First-principles data

formula & case & theory & remark & result \\
\hline
In-Ga-Zn oxide (amorphous, 1:1:4 metal atomic ratio) & Zn atom (bonded to 4 O at 1.95 to 2.00 Å), defect-free, quenched sample 3 & HSE06 on r²SCAN geometries & such values missed their lab check; a learned potential made the glass & ⁶⁷Zn quadrupolar coupling constant C_Q 12.6 MHz \\
amorphous InGaZnO4 & Zn atom (bonded to 5 O; to 4 O without the defect; 2.65 Å from the defect) at interstitial H (charge -1; as a hydroxyl; nearest metals Zn at 2.1 Å, Ga at 2.4 Å, In at 2.5 Å, Zn at 2.6 Å and Zn at 2.7 Å) & r2SCAN & such values missed their lab check; a learned potential made the glass; metals trap two of the electrons, and in HSE06 such forms are almost never as stable as charge +1; includes a lasting rearrangement of the glass & ⁶⁷Zn quadrupolar coupling constant C_Q -15.4 MHz; quadrupolar asymmetry 0.60 \\
a-Ga-Zn-O (cation ratio Ga:Zn = 2:1) & Zn atom (bonded to 5 O at 1.94 to 2.23 Å), defect-free, quenched sample 1 & r²SCAN with semicore states & such values missed their lab check; a learned potential made the glass & ⁶⁷Zn quadrupolar coupling constant C_Q -16.4 MHz \\
a-Ga-Zn-O (cation ratio Ga:Zn = 5:1) & Zn atom (bonded to 3 O; to 4 O without the defect; 3.97 Å from the defect) at an O vacancy holding one H (charge +1; as H on metal; the missing O was bonded to 3 Ga; nearest metals Ga at 1.7 Å, Ga at 1.8 Å, Ga at 2.2 Å, Ga at 3.5 Å and Ga at 3.5 Å) & r2SCAN & such values missed their lab check; a learned potential made the glass & ⁶⁷Zn quadrupolar coupling constant C_Q 45.3 MHz; quadrupolar asymmetry 0.70 \\
In-Ga-Zn oxide (amorphous, 1:1:2 metal atomic ratio) & Zn atom (bonded to 4 O; to 5 O without the defect; 2.42 Å from the defect) at interstitial H (charge -1; as a hydroxyl; nearest metals Zn at 2.4 Å, Zn at 2.4 Å, Zn at 2.5 Å, Ga at 2.8 Å and In at 3.0 Å) & r2SCAN & such values missed their lab check; a learned potential made the glass; it may ionize in a larger cell; metals trap two of the electrons, and in HSE06 such forms are almost never as stable as charge +1 & ⁶⁷Zn quadrupolar coupling constant C_Q 20.2 MHz; quadrupolar asymmetry 0.40 \\
a-In-Zn-O (cation ratio In:Zn = 1:5) & Zn atom (bonded to 5 O at 2.00 to 2.19 Å), defect-free, quenched sample 2 & HSE06 on r²SCAN geometries & such values missed their lab check; a learned potential made the glass & ⁶⁷Zn quadrupolar coupling constant C_Q -9.3 MHz \\
In-Ga-Zn oxide (amorphous, 1:3:2 metal atomic ratio) & Zn atom (bonded to 4 O and 1 H; to 4 O without the defect; 1.91 Å from the defect) at interstitial H (charge -1; as H on metal; nearest metals In at 1.7 Å, Zn at 1.9 Å, Ga at 2.3 Å, Ga at 2.9 Å and In at 3.3 Å) & HSE06 on r²SCAN geometries & such values missed their lab check; a learned potential made the glass; usually not the lowest form at this charge & ⁶⁷Zn quadrupolar coupling constant C_Q -23.6 MHz \\
amorphous In-Ga-Zn oxide (In:Ga:Zn = 2:1:1) & Zn atom (neighbours O at 1.91, 1.92, 1.94 and 2.04 Å; nearest metal Zn at 2.86 Å; 2.08 Å from the defect) at an O vacancy (charge +2; the missing O was bonded to 3 In and 1 Zn; nearest metals Zn at 2.1 Å, In at 2.2 Å, In at 2.8 Å, In at 2.9 Å and Ga at 3.1 Å) & HSE06 on r²SCAN geometries & such values missed their lab check; a learned potential made the glass; includes a lasting rearrangement of the glass & ⁶⁷Zn quadrupolar coupling constant C_Q 27.3 MHz; quadrupolar asymmetry 0.84 \\
a-Ga-Zn-O (cation ratio Ga:Zn = 1:5) & Zn atom (bonded to 4 O at 1.91 to 2.13 Å), defect-free, quenched sample 2 & HSE06 on r²SCAN geometries & such values missed their lab check; a learned potential made the glass & ⁶⁷Zn quadrupolar coupling constant C_Q 22.3 MHz \\
amorphous In-Ga-Zn oxide (In:Ga:Zn = 1:3:6) & Zn atom (bonded to 3 O; to 4 O without the defect; 1.62 Å from the defect) at an O vacancy (charge 0; the missing O was bonded to 1 Ga and 3 Zn; nearest metals Ga at 1.6 Å, Zn at 1.6 Å, Zn at 1.9 Å, Zn at 2.5 Å and Zn at 3.3 Å) & LAK on r²SCAN geometries & such values missed their lab check; a learned potential made the glass & ⁶⁷Zn quadrupolar coupling constant C_Q 15.1 MHz \\
In-Ga-Zn oxide (amorphous, 5:1:3 metal atomic ratio) & Zn atom (bonded to 4 O; 2.90 Å from the defect) at an O vacancy (charge +2; the missing O was bonded to 3 In; nearest metals In at 2.3 Å, In at 2.6 Å, In at 2.6 Å, Zn at 2.9 Å and In at 2.9 Å) & r2SCAN & such values missed their lab check; a learned potential made the glass & ⁶⁷Zn quadrupolar coupling constant C_Q 41.6 MHz; quadrupolar asymmetry 0.41 \\
In-Ga-Zn oxide (amorphous, 5:1:6 metal atomic ratio) & Zn atom (bonded to 4 O at 1.96 to 2.02 Å), defect-free, quenched sample 3 & r2SCAN & such values missed their lab check; a learned potential made the glass; the sign means little, as η is near 1 & ⁶⁷Zn quadrupolar coupling constant C_Q 14.5 MHz; quadrupolar asymmetry 0.92 \\
amorphous In-Ga-Zn oxide (In:Ga:Zn = 3:1:1) & Zn atom (bonded to 4 O; 2.50 Å from the defect) at interstitial H (charge -1; as a hydroxyl; nearest metals Zn at 2.5 Å, Ga at 2.5 Å, Zn at 2.5 Å, In at 2.6 Å and In at 2.8 Å) & r2SCAN & such values missed their lab check; a learned potential made the glass; it may ionize in a larger cell; metals trap two of the electrons, and in HSE06 such forms are almost never as stable as charge +1; includes a lasting rearrangement of the glass & ⁶⁷Zn quadrupolar coupling constant C_Q -26.9 MHz; quadrupolar asymmetry 0.39 \\
a-Ga-Zn-O (cation ratio Ga:Zn = 1:2) & Zn atom (bonded to 4 O; 3.47 Å from the defect) at interstitial H (charge +1; as a hydroxyl; nearest metals Zn at 2.5 Å, Zn at 2.5 Å, Zn at 2.7 Å, Zn at 2.9 Å and Zn at 3.2 Å) & HSE06 on r²SCAN geometries & such values missed their lab check; a learned potential made the glass; includes a lasting rearrangement of the glass; the sign means little, as η is near 1 & ⁶⁷Zn quadrupolar coupling constant C_Q -15.7 MHz \\
amorphous In-Ga-Zn oxide (In:Ga:Zn = 2:1:2) & Zn atom (bonded to 4 O; 3.66 Å from the defect) at an O vacancy (charge 0; the missing O was bonded to 2 In and 2 Zn; nearest metals Zn at 1.6 Å, Zn at 1.7 Å, In at 1.9 Å, In at 2.6 Å and Ga at 3.4 Å) & LAK on r²SCAN geometries & such values missed their lab check; a learned potential made the glass; the sign means little, as η is near 1 & ⁶⁷Zn quadrupolar coupling constant C_Q 26.9 MHz \\
In-Ga-Zn oxide (amorphous, 4:1:1 metal atomic ratio) & Zn atom (bonded to 4 O at 1.91 to 2.13 Å), defect-free, quenched sample 4 & r²SCAN with semicore states & such values missed their lab check; a learned potential made the glass & ⁶⁷Zn quadrupolar coupling constant C_Q -28.2 MHz \\
a-In-Zn-O (cation ratio In:Zn = 1:3) & Zn atom (bonded to 4 O; 3.90 Å from the defect) at an O vacancy holding one H (charge +1; as H on metal; the missing O was bonded to 1 In and 3 Zn; nearest metals Zn at 2.0 Å, Zn at 2.0 Å, In at 2.4 Å, Zn at 2.4 Å and Zn at 3.2 Å) & r2SCAN & such values missed their lab check; a learned potential made the glass; the sign means little, as η is near 1 & ⁶⁷Zn quadrupolar coupling constant C_Q -16.1 MHz; quadrupolar asymmetry 0.91 \\
In-Ga-Zn oxide (amorphous, 1:2:1 metal atomic ratio) & Zn atom (bonded to 4 O; 3.18 Å from the defect) at interstitial H (charge -1; as a hydroxyl; nearest metals Ga at 2.5 Å, Ga at 2.6 Å, Ga at 2.9 Å, Ga at 3.0 Å and Zn at 3.2 Å) & HSE06 on r²SCAN geometries & such values missed their lab check; a learned potential made the glass; metals trap two of the electrons, and in HSE06 such forms are almost never as stable as charge +1 & ⁶⁷Zn quadrupolar coupling constant C_Q -14.1 MHz \\
In-Ga-Zn oxide (amorphous, 4:2:3 metal atomic ratio) & Zn atom (bonded to 5 O at 1.99 to 2.37 Å), defect-free, quenched sample 2 & r2SCAN & such values missed their lab check; a learned potential made the glass & ⁶⁷Zn quadrupolar coupling constant C_Q -13.1 MHz; quadrupolar asymmetry 0.10 \\
In-Ga-Zn oxide (amorphous, 3:1:2 metal atomic ratio) & Zn atom (bonded to 3 O; to 4 O without the defect; 1.58 Å from the defect) at an O vacancy (charge 0; the missing O was bonded to 3 In and 1 Zn; nearest metals Zn at 1.6 Å, In at 1.9 Å, In at 2.5 Å, In at 2.9 Å and In at 3.1 Å) & HSE06 on r²SCAN geometries & such values missed their lab check; a learned potential made the glass; it may ionize in a larger cell & ⁶⁷Zn quadrupolar coupling constant C_Q 22.6 MHz \\